Calculated properties

Task: estimate the DFT (r2SCAN) result for Ni₆Zn₅Sn intermetallic (Cmmm).
Answer: mean atomic volume 12 A^3/atom

Q: What does DFT (r2SCAN) give for ordered Na₁.₅Li₀.₅BeH₄ (P3̄m1)?
A: The mean atomic volume is 10 A^3/atom.

Q: What does DFT (r2SCAN) give for B2 O6 Pt1 Sr1 (R3̄)?
A: The mean atomic volume is 12 A^3/atom.

Task: estimate the DFT (r2SCAN) result for Li8As2Se (Immm).
Answer: mean atomic volume 15 A^3/atom

Task: estimate the DFT (r2SCAN) result for Ba₈PtAg₂In intermetallic (P2/m).
Answer: mean atomic volume 52 A^3/atom

Task: estimate the DFT (r2SCAN) result for SrPtGe (strontium platinum germanide) (I4₁md).
Answer: mean atomic volume 24 A^3/atom

Q: What does DFT (r2SCAN) give for Sc₅Rh₂PdIn₂ intermetallic (P4/mbm)?
A: The mean atomic volume is 20 A^3/atom.

Task: estimate the r²SCAN+U+rVV10 result for CsCrPuCl₆ (cesium chromium plutonium chloride) (C2).
Answer: mean atomic volume 34 A^3/atom

Task: estimate the DFT (r2SCAN) result for BaSr₂In₄ intermetallic (Immm).
Answer: mean atomic volume 35 A^3/atom

Q: What does DFT (r2SCAN) give for Mn₅Rh₆Zn intermetallic (Immm)?
A: The mean atomic volume is 14 A^3/atom.

Q: What does DFT (r2SCAN) give for Cl1 F2 Na1 (R3̄m)?
A: The mean atomic volume is 17 A^3/atom.

Q: What does r²SCAN+rVV10 give for Cl5 O1 Re1 Tl2 (I4mm)?
A: The mean atomic volume is 25 A^3/atom.